Simulation summary

ωB97M-V//r2SCAN+rVV10 with a CCSD(T) cluster correction gives the etch step (*O)2SiF2 + HF(g) + H2O(g) → (*O)SiF3 + *OH + H2O(g) (HF breaking the Si-O back bond, with H2O as the proton's relay) on hydroxylated low-quartz SiO₂(0001) with 9.7 geminal Si-OH per nm² (periodic surface cell, 1.44 nm² in area) (remark: not checked against measurements) a co-adsorption energy of both molecules before reaction (negative if bound) of -1.17 eV, a reaction energy (from the separated reactants to the separated products) of 0.01 eV and a reaction energy (from the separated reactants to the adsorbed products, before desorption) of -0.53 eV.